Computed values

ordered Sn$_{0.5}$Ge$_{1.5}$SiN$_{4}$ (R$\bar{3}$m, No. 166) | MS0 | hole mass (harmonic mean over directions): 0.671 m_e